* InAg2Sn4 [C2/m, #12]: PBEsol heat of formation 0.03 eV/atom
* HgZn5Se4Te2 [P31m]: r²SCAN heat of formation -0.64 eV/atom
* Mg6LaSc [P4/mmm, #123]: r²SCAN heat of formation -0.08 eV/atom
* BiTaO4 [Cmcm, #63]: r²SCAN heat of formation -2.24 eV/atom
* Co3Pt2Ni3 [R3m]: r²SCAN heat of formation 0.01 eV/atom
* ilmenite-type ZnSnO3: LDA (remark: doubtful: it includes the strain energy of another functional's geometry) heat of formation -1.84 eV/atom
* Ti4CdAu [Pmmn, #59]: HSE06 (remark: doubtful: it relaxed to a cell whose proportions differ from the given one's by over 8%) heat of formation -0.19 eV/atom
* KAg2AsCl6 [R-3, #148]: WC heat of formation -0.95 eV/atom
* Sc4AsSe3 [Cmmm, #65]: HSE06 (remark: doubtful: it includes the strain energy of another functional's geometry) heat of formation -1.75 eV/atom
* ordered Pb2SnS1.5Te1.5 [P3m1, #156]: PBEsol heat of formation -0.42 eV/atom
* C14H14PtO16 [P-1]: vdW-DF heat of formation -0.76 eV/atom
* ordered CdS0.375Se0.5Te0.125 [P4/mmm, #123]: PBEsol heat of formation -0.44 eV/atom